Computed values

formation of the AlCl(NC₄H₈)⁺/Cl⁻ ion pair in electron collisions with free AlCl₂(NC₄H₈) molecules, ligand: pyrrolidino / ωB97M-V//ωB97X-D3(BJ) (remark: not checked against measurements) / thermochemical threshold energy at 0 K 8.45 eV
ion-pair production in the gas phase (e + IrBr(CO)<sub>2</sub> → CO⁺ + IrBr(CO)⁻ + e) / B2GP-PLYP-D3(BJ)//ωB97X-D3(BJ) (remark: not checked against measurements) / thermochemical threshold energy at 0 K 13.35 eV
gas-phase dissociative ionization e⁻ + tBuCl → CH3CCl(CH2)CH3 + H⁺ + 2 e⁻, parent molecule: tert-butyl chloride / PBE0-D3(BJ)//ωB97X-D3(BJ) / thermochemical threshold energy at 0 K 17.78 eV
gas-phase dissociative electron attachment e⁻ + SiBr(OMe)3 → SiBr(OMe)2 + OCH3⁻ / B2GP-PLYP-D3(BJ)//ωB97X-D3(BJ) (remark: not checked against measurements) / thermochemical threshold energy at 0 K 3.66 eV
gas-phase ion-pair formation e⁻ + (CF3)2C=CH2 → CF3CCH2⁻ + CF3⁺ + e⁻, parent molecule: hexafluoroisobutene / CCSD(T)//ωB97X-D3(BJ) (remark: not checked against measurements) / thermochemical threshold energy at 0 K 11.70 eV
reaction LaCl<sub>3</sub>(OH<sub>2</sub>)(g) + e⁻ → LaCl<sub>3</sub>⁻(g) + H<sub>2</sub>O(g) / r2SCAN-D4//ωB97X-D3(BJ) (remark: not checked against measurements) / thermochemical threshold energy at 0 K -0.52 eV
gas-phase dissociative electron attachment e⁻ + AlCl2(NEtMe) → AlCl2 + NEtMe⁻ / r2SCAN-D4//ωB97X-D3(BJ) (remark: not checked against measurements) / thermochemical threshold energy at 0 K 3.15 eV
the gas-phase dissociative ionization e⁻ + AsOI2 → AsI2 + O⁺ + 2 e⁻ / ωB97M-V//ωB97X-D3(BJ) (remark: not checked against measurements) / thermochemical threshold energy at 0 K 17.14 eV
the gas-phase dissociative ionization e⁻ + SiH2FI → SiH2I⁺ + F + 2 e⁻ / CCSD(T)//ωB97X-D3(BJ) (remark: not checked against measurements) / thermochemical threshold energy at 0 K 14.03 eV
reaction Ge(NH<sub>2</sub>)<sub>2</sub>(g) + e⁻ → Ge(NH<sub>2</sub>)⁻(g) + NH<sub>2</sub>(g) / PBE0-D3(BJ)//ωB97X-D3(BJ) (remark: not checked against measurements) / thermochemical threshold energy at 0 K 3.22 eV
the gas-phase dissociative electron attachment e⁻ + SbClBr → SbCl⁻ + Br / CCSD(T)//ωB97X-D3(BJ) (remark: not checked against measurements) / thermochemical threshold energy at 0 K 1.09 eV
electron-induced fragmentation of gas-phase CdBr into Br⁺, a neutral cadmium atom and 2 outgoing electrons / B2GP-PLYP-D3(BJ)//ωB97X-D3(BJ) (remark: not checked against measurements) / thermochemical threshold energy at 0 K 13.11 eV
gas-phase dissociative ionization e⁻ + Me2O → CH2OMe⁺ + H + 2 e⁻, parent molecule: dimethyl ether / r2SCAN-D4//ωB97X-D3(BJ) / thermochemical threshold energy at 0 K 11.03 eV
gas-phase dissociative ionization e⁻ + Mo(allyl)2 → Mo(allyl) + allyl⁺ + 2 e⁻ / B2GP-PLYP-D3(BJ)//ωB97X-D3(BJ) (remark: not checked against measurements; a ground state's spin is unsure) / thermochemical threshold energy at 0 K 11.31 eV
gas-phase dissociative ionization e⁻ + SiCl3(OPh) → SiCl2(OPh)⁺ + Cl + 2 e⁻ / B2GP-PLYP-D3(BJ)//ωB97X-D3(BJ) (remark: not checked against measurements) / thermochemical threshold energy at 0 K 11.95 eV
gas-phase EI fragmentation ZrF<sub>4</sub>(AsH<sub>3</sub>) + e⁻ → [ZrF<sub>3</sub>(AsH<sub>3</sub>)]⁺ + F + 2e⁻ / PBE0-D3(BJ)//ωB97X-D3(BJ) (remark: not checked against measurements) / thermochemical threshold energy at 0 K 12.79 eV
gas-phase dissociative ionization e⁻ + SiCl3(Me-amd) → SiCl2(Me-amd)⁺ + Cl + 2 e⁻, Me-amd: N,N'-dimethylacetamidinato / PBE0-D3(BJ)//ωB97X-D3(BJ) (remark: not checked against measurements) / thermochemical threshold energy at 0 K 9.43 eV
gas-phase ion-pair formation e⁻ + MoCp(OMe) → MoCp⁺ + OCH3⁻ + e⁻ / B2GP-PLYP-D3(BJ)//ωB97X-D3(BJ) (remark: not checked against measurements) / thermochemical threshold energy at 0 K 9.26 eV
gas-phase EI fragmentation HNO + e⁻ → [NO]⁺ + H + 2e⁻ / PBE0-D3(BJ)//ωB97X-D3(BJ) (remark: not checked against measurements) / thermochemical threshold energy at 0 K 11.44 eV
gas-phase ion-pair formation e⁻ + Al(EtCp)Me → AlMe⁺ + EtCp⁻ + e⁻ / r2SCAN-D4//ωB97X-D3(BJ) (remark: not checked against measurements) / thermochemical threshold energy at 0 K 8.13 eV
gas-phase EI fragmentation pathway ScCl<sub>3</sub>(PH<sub>3</sub>) + e⁻ → ScCl<sub>2</sub>(PH<sub>3</sub>) + Cl⁺ + 2e⁻ / r2SCAN-D4//ωB97X-D3(BJ) (remark: not checked against measurements) / thermochemical threshold energy at 0 K 18.31 eV
gas-phase EI fragmentation SnH(NH<sub>2</sub>)<sub>3</sub> + e⁻ → [Sn(NH<sub>2</sub>)<sub>3</sub>]⁺ + H + 2e⁻ / PBE0-D3(BJ)//ωB97X-D3(BJ) (remark: not checked against measurements; a structure keeps a stray imaginary mode) / thermochemical threshold energy at 0 K 9.42 eV
the gas-phase ion-pair formation e⁻ + GeMe3(OCH2CF3) → GeMe3⁺ + OCH2CF3⁻ + e⁻ / PBE0-D3(BJ)//ωB97X-D3(BJ) (remark: not checked against measurements) / thermochemical threshold energy at 0 K 7.90 eV
gas-phase dissociative electron attachment e⁻ + SnCl(OMe) → Sn(OMe)⁻ + Cl / PBE0-D3(BJ)//ωB97X-D3(BJ) (remark: not checked against measurements) / thermochemical threshold energy at 0 K 3.17 eV
the gas-phase dissociative electron attachment e⁻ + MoFCl → MoF + Cl⁻ / ωB97M-V//ωB97X-D3(BJ) (remark: not checked against measurements) / thermochemical threshold energy at 0 K 0.51 eV
gas-phase EI fragmentation MoCl(CO) + e⁻ → [Mo(CO)]⁺ + Cl + 2e⁻ / ωB97M-V//ωB97X-D3(BJ) (remark: not checked against measurements) / thermochemical threshold energy at 0 K 11.03 eV
dissociative attachment process e + SiClI<sub>2</sub> → Cl + SiI<sub>2</sub>⁻ in the gas phase / PBE0-D3(BJ)//ωB97X-D3(BJ) (remark: not checked against measurements) / thermochemical threshold energy at 0 K 1.22 eV
electron-induced heterolytic cleavage WFCl<sub>2</sub> → WCl<sub>2</sub>⁺ + F⁻ in the gas phase / PBE0-D3(BJ)//ωB97X-D3(BJ) (remark: not checked against measurements) / thermochemical threshold energy at 0 K 10.42 eV
reaction TiF(NH<sub>2</sub>)(g) + e⁻ → Ti(NH<sub>2</sub>)(g) + F⁻(g) / ωB97M-V//ωB97X-D3(BJ) (remark: not checked against measurements) / thermochemical threshold energy at 0 K 3.14 eV
reaction FeF(CO)(g) + e⁻ → Fe(CO)(g) + F⁻(g) / ωB97M-V//ωB97X-D3(BJ) (remark: not checked against measurements; a ground state's spin is unsure) / thermochemical threshold energy at 0 K 2.48 eV
gas-phase EI fragmentation SiF<sub>3</sub>I + e⁻ → [SiF<sub>3</sub>]⁺ + I + 2e⁻ / r2SCAN-D4//ωB97X-D3(BJ) (remark: not checked against measurements) / thermochemical threshold energy at 0 K 12.54 eV
gas-phase dissociative ionization e⁻ + Al(OMe)3 → Al(OMe)2 + OCH3⁺ (rearranged) + 2 e⁻ / PBE0-D3(BJ)//ωB97X-D3(BJ) (remark: not checked against measurements) / thermochemical threshold energy at 0 K 11.95 eV